Compound; Space group; Theory; Result
tetragonal Pd₂SbO₆; P4₂/mnm, no. 136; DFT (r2SCAN); "N_4d(E_F) of Pd in states/(eV·Pd atom) 0.47; N_5s(E_F) of Sb in states/(eV·Sb atom) 0.060; N_5p(E_F) of Sb in states/(eV·Sb atom) 0.025; N_2p(E_F) of O in states/(eV·O atom) 0.094"
tetragonal Ti₅Co₄Ag; P4/mmm, no. 123; DFT (r2SCAN); "N_3d(E_F) of Ti in states/(eV·Ti atom) 0.85; N_3d(E_F) of Co in states/(eV·Co atom) 0.20; N_4d(E_F) of Ag in states/(eV·Ag atom) 0.067"
monoclinic Zr₂Rh₃Cu₄; C2/m, no. 12; DFT (r2SCAN); "N_4d(E_F) of Zr in states/(eV·Zr atom) 0.68; N_4d(E_F) of Rh in states/(eV·Rh atom) 0.60; N_3d(E_F) of Cu in states/(eV·Cu atom) 0.13"
keithconnite (Pd₂₀Te₇); -; DFT (r2SCAN); "N_4d(E_F) of Pd in states/(eV·Pd atom) 0.36; N_5s(E_F) of Te in states/(eV·Te atom) 0.11; N_5p(E_F) of Te in states/(eV·Te atom) 0.47"
monoclinic Ti₅Cu₂Ga₅; C2/m, no. 12; DFT (r2SCAN); "N_3d(E_F) of Ti in states/(eV·Ti atom) 0.97; N_3d(E_F) of Cu in states/(eV·Cu atom) 0.13; N_4s(E_F) of Ga in states/(eV·Ga atom) 0.013; N_4p(E_F) of Ga in states/(eV·Ga atom) 0.14"
monoclinic La₈NiSn₂; C2/m, no. 12; DFT (r2SCAN); "N_5d(E_F) of La in states/(eV·La atom) 0.86; N_4f(E_F) of La in states/(eV·La atom) 0.096; N_3d(E_F) of Ni in states/(eV·Ni atom) 0.31; N_5s(E_F) of Sn in states/(eV·Sn atom) 0.021; N_5p(E_F) of Sn in states/(eV·Sn atom) 0.17"
orthorhombic Mg₃Pt₂; Immm, no. 71; DFT (r2SCAN); N_5d(E_F) of Pt in states/(eV·Pt atom) 0.13
tetragonal Ta₂WRh₉; P4/mmm, no. 123; DFT (r2SCAN); "N_5d(E_F) of Ta in states/(eV·Ta atom) 0.15; N_5d(E_F) of W in states/(eV·W atom) 0.25; N_4d(E_F) of Rh in states/(eV·Rh atom) 0.52"
rhombohedral SrMo₆S₈; R3̄, no. 148; DFT (r2SCAN); "N_4d(E_F) of Sr in states/(eV·Sr atom) 0.072; N_4d(E_F) of Mo in states/(eV·Mo atom) 0.61; N_3p(E_F) of S in states/(eV·S atom) 0.18"
Ag8Al2Sn; C2/m; DFT (r2SCAN); "N_4d(E_F) of Ag in states/(eV·Ag atom) 0.049; N_3p(E_F) of Al in states/(eV·Al atom) 0.44; N_5s(E_F) of Sn in states/(eV·Sn atom) 0.072; N_5p(E_F) of Sn in states/(eV·Sn atom) 0.56"
tetragonal Y₅RhIr₄; P4/mmm, no. 123; DFT (r2SCAN); "N_4d(E_F) of Y in states/(eV·Y atom) 0.14; N_4d(E_F) of Rh in states/(eV·Rh atom) 0.27; N_5d(E_F) of Ir in states/(eV·Ir atom) 0.30"
MnPd3Au2; Cmmm; DFT (r2SCAN); "N_3d(E_F) of Mn in states/(eV·Mn atom) 0.12; N_4d(E_F) of Pd in states/(eV·Pd atom) 0.29; N_5d(E_F) of Au in states/(eV·Au atom) 0.11"